Simulation summary

ScHf3C2S2 in P3m1; PBEsol (remark: without LO-TO splitting); top zone-centre optical mode 600 cm^-1
Sc2Zr2FeRuCo2 in I4mm, biaxially strained by +1.2% in the (001) plane; PBEsol (remark: without LO-TO splitting); top zone-centre optical mode 308 cm^-1
Co2HfGa in P4/mmm, +3% biaxial strain in the (001) plane, other dimensions held; MACE-MPA-0 (machine-learned potential) (remark: without LO-TO splitting); top zone-centre optical mode 169 cm^-1
intermetallic Ta2MoPd in P4/mmm; BEEF-vdW (remark: without LO-TO splitting); top zone-centre optical mode 233 cm^-1